Calculated properties

With DFT (PBEsol), we obtain for a (11$\bar{2}$0) slab of ScIn$_3$C$_3$ (space group P$\bar{6}$m2, hexagonal) (7.6 Å thin film) a mean density of states in a window of roughly ±0.2 eV centred on E$_F$ of 0.329 states/eV per atom.
With DFT (PBEsol), we obtain for a (0 1 0) slab of ZrMoIr$_2$Si$_2$ (space group Pmc2$_1$, orthorhombic) (7.2 Å thin film) a mean density of states in a window of roughly ±0.2 eV centred on E$_F$ of 0.882 states/eV per atom.
With DFT (PBE), we obtain for a slab model of the (010) surface of TaWMo (ca. 14 Å thick, in the ordered crystal's own setting, outermost Mo sites occupied by Re) a mean density of states in a window of roughly ±0.2 eV centred on E$_F$ of 0.587 states/eV per atom.
With DFT (r2SCAN), we obtain for the (11-20) surface of LuAuGe (space group P63mc) (8.9 Å film) (remark: doubtful) a mean density of states in a window of roughly ±0.2 eV centred on E$_F$ of 0.197 states/eV per atom.